DFT results

In2AlAsSb2 (Pm), +0.5% (010) biaxial strain by DFT (PBE) -> volume 32.2 Å³/atom
In6Se5S, two-dimensional structure, uniaxially strained by +2% along a shortest lattice vector by DFT (r2SCAN) (remark: doubtful) -> hole eff. mass (directional harmonic avg.) 5.010 m0
Au4NBr (P-43m) by DFT (PBEsol) -> elastic stiffness c44 3.35 GPa, Poisson's ratio (Hill) 0.482, polycrystalline longitudinal elastic wave velocity v_l 2.719 km/s, v_t (polycrystal) 0.509 km/s, Θ_D (elastic) 61.81 K
ZrNbMoN3 (P21/m), uniaxial [001] strain of +1% by DFT (PBEsol) -> unit-cell parameter a 5.134 angstrom, b 5.513 angstrom, cell parameter along the c axis 5.208 angstrom, ρ 8.387 g/cc, mean NN distance 2.176 angstrom, smallest first-neighbour distance of nitrogen 2.155 angstrom